compound, space group, case, theory, mean outward shift of the defect site's first shell of neighbours [Å], largest shift of a host atom [Å]
Fe2Pt4Ni3, "C2/m, monoclinic", "neutral iron-site vacancy, 36 atoms/cell", r2SCAN, -0.024, 0.071
Hf3RuCu2, "P4/mmm, tetragonal", "neutral ruthenium-on-copper antisite, 24 atoms/cell", r2SCAN, -0.009, 0.064
InGa3Sb4, "Pmm2, orthorhombic", "neutral indium-on-gallium antisite (site 1 of 2), 32 atoms/cell", r2SCAN, 0.129, 0.132
V6RuPd, "Pm-3, cubic", "neutral palladium-on-ruthenium antisite, 32 atoms/cell", r2SCAN, 0.033, 0.036
V6WSi, "Pm-3, cubic", "neutral silicon-site vacancy, 32 atoms/cell", r2SCAN, 0.050, 0.059
Ag4CuAl3, P2/m, "neutral Ag vacancy (next to 4 Ag, 4 Al and 4 Cu), 32-atom cell", r2SCAN, -0.059, 0.250
HfAs, R3m, "neutral Hf vacancy (site 1 of 2), 28-atom cell", r2SCAN, -0.052, 0.121
Al5P2AsSb2, Imm2, "neutral As-on-P antisite, 70-atom cell", HSE06, 0.067, 0.075
HfTa2Nb2, R-3m, "neutral Ta-on-Hf antisite, 35-atom cell", r2SCAN, -0.035, 0.064
LaRhAl11, "P-1, triclinic", "neutral aluminum-site vacancy (next to 8 Al and 2 Rh), 26 atoms/cell", r2SCAN, -0.077, 0.215
Li2YBiTe4, "P2/m, monoclinic", "neutral lithium-on-tellurium antisite (next to 2 Bi, 3 Li and 1 Y), 32 atoms/cell", r2SCAN, 0.073, 0.902
Ba2Pd4Zn3Ga, P-4m2, "neutral Zn vacancy (4-fold site), 30-atom cell", r2SCAN, 0.033, 0.077